Calculated properties

Formula & Case & Theory & Remark & Result \\
\hline
monolayer In₂SeTe₂ in the α-In₂Se₃ structure with atomic sequence Se–In–Te–In–Te from bottom to top & AbBaC-stacked polar form on the polar form's lattice, the polar form being the one with its fourfold metal below & r2SCAN & not checked against measurements; rough, as the gap is nearly or fully closed & relative energy with respect to the polar structure 1.41 meV per 5-atom cell \\
monolayer of Ga₂Se₂Te adopting the α-In₂Se₃ structure, layer sequence Se–Ga–Te–Ga–Se from top to bottom & in a form with sixfold metals and the middle anion centred (AbCaB), on its own relaxed lattice & LDA & not checked against measurements; rough, as the gap is nearly or fully closed; the gap closes away from the polar form, so it's sensitive to the k-mesh; the polar form is unstable & relative energy with respect to the polar structure -10.53 meV per 5-atom cell \\
an α-In2Se3-type monolayer of AlInSe2Te (Se-Al-Te-In-Se from the bottom) & the polar form is the one with its fourfold metal below, in a form that is polar, but stacked as AbBaC, on the polar form's lattice & r2SCAN+rVV10 & not checked against measurements & relative energy with respect to the polar structure -17.43 meV per 5-atom cell \\
an α-In2Se3-type monolayer of Al2SSe2 (S-Al-Se-Al-Se from the bottom) & the polar form is the one with its fourfold metal below, in the reversed form with its fourfold metal above, on the polar form's lattice & PBEsol & not checked against measurements & relative energy with respect to the polar structure 54.50 meV per 5-atom cell; V(top vacuum) − V(bottom vacuum) 1.980 V \\
monolayer α-In₂Se₃-type Al₂S₂Se whose planes run S, Al, S, Al, Se from the bottom & polar form taken as the one with the 4-coordinated metal below, here a different polar stacking, AbBaC, on its own optimized lattice & LDA & not checked against measurements & relative energy with respect to the polar structure 5.65 meV per 5-atom cell \\
monolayer In₂S₃ in the α-In₂Se₃ structure & in a form with sixfold metals and the middle anion off-centre, on the polar form's lattice & r2SCAN+rVV10 & not checked against measurements & relative energy with respect to the polar structure -25.54 meV per 5-atom cell \\
monolayer Al₂Te₃ in the α-In₂Se₃ structure & in a form that is polar, but stacked as AbBaC, on its own relaxed lattice & PBEsol & not checked against measurements; the gap closes away from the polar form, so it's sensitive to the k-mesh & relative energy with respect to the polar structure 6.79 meV per 5-atom cell \\